Simulation summary

Q: What does SevenNet-0 (machine-learned potential) give for AgLaSe₂O₈ (space group P3̄m1)?
A: The volume is 17.3 Å³/atom.